Simulation summary

HfNbVMoO8 [Pmmm]
functional: PBEsol
calculated density: 6.662 g/cm3
average nearest-neighbor distance: 1.991 Å
a: 3.104 Å
unit-cell edge length b: 6.616 Å
lattice parameter c: 6.631 Å
⟨d⟩ from the Mo site to its 6 NNs: 1.990 Å

ordered Hf0.25Zr0.25Ti0.5S2 [Amm2, orthorhombic]
functional: PBE
calculated density: 4.403 g/cm3
average nearest-neighbor distance: 2.479 Å
a: 4.361 Å
unit-cell edge length b: 8.532 Å
lattice parameter c: 12.61 Å
⟨d⟩ from the S site to its 2 NNs: 2.485 Å

fcc Co, +1% biaxial strain in the (110) plane
functional: PBE
calculated density: 8.898 g/cm3
average nearest-neighbor distance: 2.469 Å
shortest Co–neighbor distance in the first coordination shell: 2.469 Å
distance from cobalt to the furthest atom in its first coordination sphere: 2.510 Å
out-of-plane strain ε_⊥ for the (110) orientation: -0.629 %
lab value: unstrained Co (fcc, Fm-3m): density = 8.8 g/cm³ (298 K)

TiWCu2 [Pmm2]
functional: PBE
calculated density: 10.42 g/cm3
average nearest-neighbor distance: 2.667 Å
a: 2.681 Å
unit-cell edge length b: 4.562 Å
lattice parameter c: 4.674 Å
⟨d⟩ from the W site to its 12 NNs: 2.720 Å

HfO6Si2 [C222, orthorhombic]
functional: PBEsol
calculated density: 3.547 g/cm3
average nearest-neighbor distance: 1.665 Å
a: 5.213 Å
unit-cell edge length b: 9.878 Å
lattice parameter c: 6.012 Å
⟨d⟩ from the Hf site to its 4 NNs: 1.940 Å

Y4GaAlSb6 [Pm]
functional: r²SCAN
calculated density: 5.404 g/cm3
average nearest-neighbor distance: 2.848 Å
a: 8.851 Å
unit-cell edge length b: 4.426 Å
lattice parameter c: 9.513 Å
conventional unit-cell parameter β: 102.7 °

ordered Mg3P0.5As1.5 [R-3m, rhombohedral]
functional: PBEsol
calculated density: 2.916 g/cm3
average nearest-neighbor distance: 2.614 Å
a: 8.591 Å
lattice parameter c: 10.73 Å
⟨d⟩ from the Mg site to its 4 NNs: 2.649 Å

MnNi6Pd5 [P4/mmm, tetragonal]
functional: PBEsol
calculated density: 10.45 g/cm3
average nearest-neighbor distance: 2.559 Å
a: 2.662 Å
lattice parameter c: 21.07 Å
⟨d⟩ from the Pd site to its 12 NNs: 2.617 Å

ordered Na0.5Li0.5V2O4 [F-43m, cubic]
functional: PBE
calculated density: 4.024 g/cm3
average nearest-neighbor distance: 1.983 Å
a: 8.421 Å
⟨d⟩ from the V site to its 6 NNs: 1.994 Å

O4Pd2Si [Fd-3m, cubic]
functional: PBEsol
calculated density: 6.662 g/cm3
average nearest-neighbor distance: 1.821 Å
a: 8.472 Å
⟨d⟩ from the Pd site to its 6 NNs: 2.223 Å

ordered ZnTe0.25Se0.75 [R3m, rhombohedral]
functional: PBEsol
calculated density: 5.481 g/cm3
average nearest-neighbor distance: 2.458 Å
a: 4.064 Å
lattice parameter c: 39.79 Å
⟨d⟩ from the Te site to its 4 NNs: 2.574 Å

zinc-blende CdSe
functional: r²SCAN
calculated density: 5.496 g/cm3
average nearest-neighbor distance: 2.658 Å
a: 6.139 Å
min. NN distance for Cd: 2.658 Å
lab value: density = 5.66 g/cm³ (zinc blende), a = 6.05 Å (sphalerite, 298 K)

AlCrLa2O6 [R-3, rhombohedral]
functional: PBE
calculated density: 6.509 g/cm3
average nearest-neighbor distance: 2.032 Å
a: 5.492 Å
lattice parameter c: 13.27 Å
⟨d⟩ from the Cr site to its 6 NNs: 1.993 Å

NiPdSi [F-43m, cubic]
functional: PBEsol
calculated density: 7.594 g/cm3
average nearest-neighbor distance: 2.394 Å
a: 5.529 Å
⟨d⟩ from the Pd site to its 4 NNs: 2.394 Å

cubic GaSb
functional: PBE
calculated density: 5.291 g/cm3
average nearest-neighbor distance: 2.692 Å
a: 6.218 Å
⟨d⟩ from the Ga site to its 4 NNs: 2.692 Å
lab value: density = 5610 kg/m³ (zincblende, 298 K), a = 6.096 Å (300 K)

O6SiTe2 [P2_1/c, monoclinic]
functional: LDA
calculated density: 5.383 g/cm3
average nearest-neighbor distance: 1.804 Å
a: 5.036 Å
unit-cell edge length b: 6.630 Å
lattice parameter c: 8.506 Å
conventional unit-cell parameter β: 124.5 °

MoN2Zr [R-3m, rhombohedral]
functional: PBE
calculated density: 8.068 g/cm3
average nearest-neighbor distance: 2.226 Å
a: 3.194 Å
lattice parameter c: 15.04 Å
⟨d⟩ from the Zr site to its 6 NNs: 2.237 Å

Al4GaN6Sc [Cm, monoclinic]
functional: PBE
calculated density: 3.710 g/cm3
average nearest-neighbor distance: 1.919 Å
a: 16.75 Å
unit-cell edge length b: 3.204 Å
lattice parameter c: 5.116 Å
conventional unit-cell parameter β: 90.22 °

Cl2N2SnTi [Pmm2, orthorhombic]
functional: PBE+D3(BJ)
calculated density: 4.073 g/cm3
average nearest-neighbor distance: 2.199 Å
a: 3.415 Å
unit-cell edge length b: 3.977 Å
lattice parameter c: 7.970 Å

layered perovskite Sr2RuO4 [I4/mmm]
functional: PBEsol
calculated density: 6.048 g/cm3
average nearest-neighbor distance: 2.103 Å
a: 3.833 Å
lattice parameter c: 12.72 Å
⟨d⟩ from the Sr site to its 7 NNs: 2.654 Å
lab value: density = 5.911 g/cm³ (K2NiF4 type), a = 3.873, c = 12.745 Å (K2NiF4 type)

As2Cl8S2Zn3 [C2/m, monoclinic], at 1 GPa
functional: PBEsol
calculated density: 3.547 g/cm3
average nearest-neighbor distance: 2.336 Å
shortest Cl–neighbor distance in the first coordination shell: 2.279 Å
distance from chlorine to the furthest atom in its first coordination sphere: 2.883 Å
volume change: -19.61 %

Bi2LiO7Sc [C2, monoclinic]
functional: PBE
calculated density: 6.293 g/cm3
average nearest-neighbor distance: 2.037 Å
a: 7.299 Å
unit-cell edge length b: 7.892 Å
lattice parameter c: 5.435 Å
conventional unit-cell parameter β: 101.3 °

Al2Au [I4/mcm, tetragonal]
functional: PBEsol
calculated density: 8.089 g/cm3
average nearest-neighbor distance: 2.647 Å
a: 6.211 Å
⟨d⟩ from the Au site to its 10 NNs: 2.707 Å
lab value: Al2Au (fcc, Fm-3m): density = 7.71 g/cm³ (X-ray density from lattice constant)

NbW [R-3m, rhombohedral], at 12 GPa
functional: PBE
calculated density: 13.80 g/cm3
average nearest-neighbor distance: 2.774 Å
min. NN distance for W: 2.774 Å